Simulation summary

a free-standing (111) film of 2 cation layers cut from polar orthorhombic (Pca21) ZrO2, polar axis c, bare
functional: r2SCAN+rVV10
remark: not checked against measurements; includes the effect of the field from its faces' net charge
half the slab's total excess 2D stress along the 7.17 Å lattice vector (tensile positive): 3.21 N/m
excess stress per surface transverse to the 7.17 Å cell edge (positive values tensile): 2.94 N/m
magnitude of the excess shear stress per face along the 7.17 Å cell edge: 0.26 N/m